First-principles data

Within r²SCAN on HSE06 geometries, Na incorporated on the Ga sublattice in GaAs (charge -1, spin 1/2, about C3v symmetry, nucleus: Ga with 4 As at 2.41 to 2.47 Å, 6.71 Å from the atom with the most spin, mean of 3 alike) (remark: the isotropic part lacks core polarization; in a test radical the isotropic part was over 25% off the all-electron value) is found to have a ⁶⁹Ga isotropic hyperfine coupling of 1.49 MHz and a Ga-69 dipolar hyperfine constant A_dip (A∥ = A_iso + 2A_dip) of 1.70 MHz.
A pair made of Si incorporated on the Ga sublattice and Fe incorporated on the Ga sublattice in β-Ga2O3 (charge +1, spin 5/2, on the Ga site with 4 O at a mean 1.84 Å and the Ga site with 6 O at a mean 2.00 Å, about Cs symmetry, nucleus: Ga with 4 O at 1.83 to 1.86 Å, 3.28 Å from the atom with the most spin, mean of 2 alike) was studied in r²SCAN on HSE06 geometries (remark: the isotropic part lacks core polarization; in a test radical the isotropic part was over 25% off the all-electron value), where its ⁶⁹Ga isotropic hyperfine coupling equals 5.74 MHz and its Ga-69 dipolar hyperfine constant A_dip (A∥ = A_iso + 2A_dip) equals 0.79 MHz.
Within r²SCAN on HSE06 geometries, a pair made of the N self-interstitial and Si incorporated on the Ga sublattice in GaN (charge +1, spin 1/2, about Cs symmetry, nucleus: Ga with 4 N at 1.93 to 1.95 Å, 4.55 Å from the atom with the most spin, mean of 2 alike) (remark: the isotropic part lacks core polarization; in a test radical the isotropic part was over 25% off the all-electron value) is found to have a ⁶⁹Ga isotropic hyperfine coupling of 8.26 MHz and a Ga-69 dipolar hyperfine constant A_dip (A∥ = A_iso + 2A_dip) of 1.69 MHz.
A pair made of a P monovacancy and Mg incorporated on the Ga sublattice in GaP (charge -3, spin 1/2, about Cs symmetry, nucleus: Ga with 4 P at 2.35 to 2.38 Å, 4.17 Å from the atom with the most spin, mean of 2 alike) was studied in r²SCAN on HSE06 geometries (remark: the isotropic part lacks core polarization; in a test radical the isotropic part was over 25% off the all-electron value), where its ⁶⁹Ga isotropic hyperfine coupling equals 131 MHz and its Ga-69 dipolar hyperfine constant A_dip (A∥ = A_iso + 2A_dip) equals 6.64 MHz.